amorphous ternary oxide containing gallium and zinc in a mole ratio of 2 to 1, O atom (bonded to 3 Ga at 1.85 to 1.95 Å), non-defective cell, melt-quench realization 5 by HSE06 on r2SCAN geometries (remark: such values missed their lab check; a learned potential made the glass) => quadrupole coupling C_Q of ¹⁷O 6.11 MHz
bare tetragonal SrTiO3(001), SrO-ended, ordered monolayer of the amine C10H6F17N (R-NH2 → RNH2*, R = 1H,1H,2H,2H-perfluorodecyl) by rev-vdW-DF2 (remark: this kind of calculation missed its lab check) => packing density with the lowest energy per molecule (out of 1.65, 2.2 and 3.3) 1.65 molecules/nm²
TaN (tantalum mononitride) [Fm-3m, No. 225], isolated 0.22 nm thick (100) slab, 1 monolayer by RPBE on rescaled r2SCAN geometries => density of states at the Fermi level 0.641 states/(eV atom)
beta-Ga2O3 [C2/m], Ta on Ga's site, on the Ga site with 6 O neighbours at a mean 2.00 Å, net spin 0 μB at charge +2 and 1 μB at charge +1 by HSE06 (remark: the host also self-traps holes; such energies were too low in their lab check) => vertical emission energy if radiative (hole capture at charge +1) 2.79 eV
the reaction SiH3Cl* → SiH3* + Cl* on Si-terminated NbSi2(10-12) precovered with 7.8 CH3 per nm², 1.53 nm² cell by RPBE//rev-vdW-DF2 (remark: the surface itself rearranges; the layer rearranges into a higher form than its reference, and a lower one may exist; the barrier may be too high, as the path starts above the reactants' lowest state; may include a further rebuilding of the surface; the barrier may be too low, as DFT didn't follow the whole path) => reverse activation barrier from the separately adsorbed products 1.24 eV
SiO2 on the polar faces of 4H-SiC, Si atom (bonded to 1 H at 1.46 Å and 3 C at 1.87 to 1.92 Å; bonded to the added H; 0.8 Å into the 4H-SiC from the interface at the Si face (0001) of 4H-SiC) at an O vacancy with added 2 H (charge 0; 1.0 Å into the amorphous SiO2 from the interface at the Si face (0001) of 4H-SiC) in a stack by HSE06 ΔSCF (remark: atoms' shifts narrowly missed their lab check; one small model of the interface; the frozen core made Si's shifts 12% too large in test molecules) => core-level Si 2p binding-energy shift (relative to the same atom without the defect) -0.82 eV
the aqueous cleavage of the Si-Si bond of Si(OH)3-Si(SiH3)2GeH3 (a cluster model of SiGe) by F⁻, 3 further explicit waters, etchant at 1 mol/L, associative path by ωB97M-V/SMD//B3LYP-D4 (remark: this method missed its lab check; the change with temperature is unreliable) => Gibbs energy barrier at 80 °C (largest rise from the reactants or any minimum reached first) 49.0 kJ/mol, log10 of the Eyring rate per bond in s⁻¹ (80 °C, 1 mol/L of etchant) 5.6
Bi at the Σ13 (320)[001] STGB in fcc Cu, Γ = 1/0.69 atoms/nm² by RPBE (remark: only its sign in r2SCAN was checked against measurements) => Rice-Wang change in the work of separation per solute atom (negative if embrittling) (solute left where the cleavage finds it) -1.15 eV
PtAl2 (platinum dialuminide) [Fm-3m, No. 225], vacancy-mediated migration of Ag, Al-substitutional, in a pair with V_Al, rich limits at Δμi = 0 or zero vacancy formation energy, whichever is reached first, without other compounds by optB86b-vdW on r2SCAN geometries (remark: the same calculation in r2SCAN missed its lab check; diffusion in real samples may be far faster) => activation energy of diffusion with equilibrium vacancies (Pt-rich) 1.87 eV, activation energy of diffusion with equilibrium vacancies (Al-rich) 3.20 eV
wet-etch cleavage of the Si-O bond of Si(C6H5)(OH)2-OSiH3 by OH⁻ in water (cluster stand-in for a low-k film or silane monolayer), extra explicit waters: 3, etchant: 1 M, mechanism: associative by PBE0-D3(BJ)/SMD//B3LYP-D4 (remark: this method missed its lab check) => Gibbs energy of the reactant complex relative to the separated reactants (25 °C) -12.8 kJ/mol, Gibbs energy of the first transition state relative to the separated reactants (Si-O forms, 25 °C) 37.0 kJ/mol, Gibbs energy of the intermediate relative to the separated reactants (adduct, 25 °C) 16.8 kJ/mol, Gibbs energy of the second transition state relative to the separated reactants (Si-O breaks, 25 °C) 35.5 kJ/mol, Gibbs energy of the product complex relative to the separated reactants (25 °C) -16.3 kJ/mol
gaseous MgMe2, name: dimethylmagnesium by G0W0@ωB97X-D3(BJ)//ωB97X-D3(BJ) => binding energy of occupied level 1 (counted from the highest, with levels of like energy grouped) 8.9 eV
amorphous oxide with a metal composition of In:Ga:Zn = 1:3:2, Zn atom (bonded to 5 O and 1 H; to 6 O without the defect; 1.87 Å from the defect) at an O vacancy with one H 3.9 Å away (charge -1; as H on metal; the missing O was bonded to 1 Ga and 3 Zn; the metals nearest to the vacant site are Ga at 1.6 Å, Zn at 1.6 Å, Ga at 2.0 Å, Ga at 3.2 Å and Ga at 3.3 Å) by r2SCAN (remark: such values missed their lab check; a learned potential made the glass; it may ionize in a larger cell; metals trap two of the electrons, and in HSE06 such forms are almost never as stable as charge +1) => quadrupole coupling C_Q of ⁶⁷Zn 10.5 MHz, field-gradient asymmetry η 0.46
Nb (niobium metal) [Im-3m, No. 229], Be hopping between interstitial positions by RPBE on r2SCAN geometries (remark: the same calculation in r2SCAN missed its lab check) => energy of the highest saddle above the substitutional guest 1.65 eV
B1-phase ZnO with Na occupying 25% and Al occupying 25% of cation sites, unstressed, disorder represented by a single Zn24Na12Al12O48 quasirandom cell by r2SCAN+rVV10 => effective coordination number of O 4.9, mean bond length of O 2.054 Å
PtSSe (Se-Pt-S from the bottom) on HfS2 bilayer in AbC CbA stacking, sites labeled bottom to top, uppercase for anions and lowercase for cations, strained to the same lattice parameter by LDA (remark: not checked against measurements) => energy relative to AbC AcB stacking 68.45 meV per unit cell, interlayer spacing between the facing atomic planes 3.502 Å, electrostatic potential step (vacuum above minus below) -439.1 mV
monoclinic hafnium dioxide [P21/c, No. 14], Y-Y pair (Y_Hf–Y_Hf), charge -1, spin 1/2, about C1 symmetry, nucleus: Hf with 7 O at 2.05 to 2.21 Å, 2.09 Å from the atom with the most spin by PBEsol on HSE06 geometries (remark: a lower, rearranged state exists) => net spin on the atom (in its Voronoi cell) -0.013 electrons